DFT results

## bare Cu(111) surface, tricarbonyl(trimethylenemethane)ruthenium adsorbed on a full inhibitor layer of octylphosphonic acid (bound by OctPO3H2 → PC8H18O3* + ½ H2; 5.4 per nm²), 1.48 nm² of surface per supercell
r2SCAN+rVV10 results
remark: not checked against measurements
molecular adsorption energy (negative if bound): -0.34 eV

## clean (100)-oriented TiN surface, HfCl4 adsorbed on a full inhibitor layer of acetic acid (bound by AcOH → C2H3O2* + ½ H2; 5.6 per nm²), less one molecule per cell,, 1.78 nm² of surface per supercell
r2SCAN+rVV10 results
shortest distance from the molecule's Cl to the surface's Ti: 2.50 Å
closest Hf···O contact, Hf of the molecule to O of an inhibitor: 2.17 Å
height of the precursor's Hf relative to the undisturbed layer's topmost non-H atom: -1.2 Å
adsorbate net charge from Bader analysis: -0.08 e

## Ru(chd)(CO)2*-decorated amorphous HfO2 (6.7 OH per nm²), made by Ru(chd)(CO)3 → Ru(chd)(CO)2* + CO, H2 adsorbed, 1.19 nm² of surface per supercell
transition-state theory on ωB97M-V//r2SCAN+rVV10 results
remark: not checked against measurements; one patch of a glass that a learned potential made
molecular desorption activation energy from the local Arrhenius slope at 250 °C: 0.02 eV
log10 k_des (k_des in s⁻¹) for desorption of the intact molecule at 150 °C: 12.8
log10 k_des (k_des in s⁻¹) for desorption of the intact molecule at 250 °C: 12.9
log10 k_des (k_des in s⁻¹) for desorption of the intact molecule at 350 °C: 12.9
log10 k_des (k_des in s⁻¹) for desorption of the intact molecule at 450 °C: 12.9

## bare W(110) surface, reaction AlMe2(OiPr) → AlC4H10O* + CH3* (AlMe2(OiPr) = isopropoxodimethylaluminium) at a full inhibitor layer of aniline (bound by aniline → C6H6N* + ½ H2; 2.7 per nm²), less one molecule per cell,, supercell area 1.48 nm², p_gas = 10 Pa
transition-state theory on optB88-vdW//r2SCAN+rVV10 results
remark: not checked against measurements; with estimated vibrations
Arrhenius activation energy referenced to the adsorbed state at 250 °C: 0.14 eV
decadic logarithm of the rate coefficient in s⁻¹ for reaction out of the adsorbed state at 250 °C: 11.7
log10(k_−1/s⁻¹) for the reverse step at 250 °C: 10.0
log10 of the forward rate per site in s⁻¹ at 250 °C, ignoring the reverse reaction: 4.3

## bare Ru(0001) surface, bis(ethylcyclopentadienyl)ruthenium adsorbed on a full inhibitor layer of CF3C2H4SH (bound by CF3C2H4SH → C3H4SF3* + ½ H2; 5.7 per nm²), less one molecule per cell,, 1.57 nm² of surface per supercell
transition-state theory on optB88-vdW//r2SCAN+rVV10 results
remark: not checked against measurements; the reference layer relaxed to a lower form; with estimated vibrations
molecular desorption activation energy from the local Arrhenius slope at 250 °C: 0.84 eV
log10 k_des (k_des in s⁻¹) for desorption of the intact molecule at 150 °C: 8.2
log10 k_des (k_des in s⁻¹) for desorption of the intact molecule at 250 °C: 10.2
log10 k_des (k_des in s⁻¹) for desorption of the intact molecule at 350 °C: 11.4

## amorphous SiO2 with 4.1 OH per nm², reaction C4H11O2Si* + H2 → C4H12O2Si + H* at a full inhibitor layer of butyltrihydroxysilane (bound by Si(nBu)(OH)3 + H* → SiC4H11O2* + H2O; 2.8 per nm²), 1.45 nm² cell
rev-vdW-DF2//r2SCAN+rVV10 results
remark: r2SCAN+rVV10 missed its lab check on layers' densities and losses; one patch of a glass that a learned potential made; the slab has a lower form
energy barrier with respect to the adsorbed state: 2.57 eV
transition-state level, with the zero of energy at the separated reactants: 2.48 eV
ΔE, separated reactants → adsorbed products: 0.80 eV
energy of the separated products relative to the separated reactants: 2.11 eV
gaseous product desorption energy: 1.32 eV